r²SCAN run on monoclinic Y₆As₃PSe₂ (No. 12) finished: imaginary part of the interband dielectric function at 0.5 eV = 8.4, imaginary part of the interband dielectric function at 0.75 eV = 1.9, imaginary part of the interband dielectric function at 1 eV = 0.84, imaginary part of the interband dielectric function at 1.25 eV = 0.69, imaginary part of the interband dielectric function at 1.5 eV = 0.50, imaginary part of the interband dielectric function at 2 eV = 3.4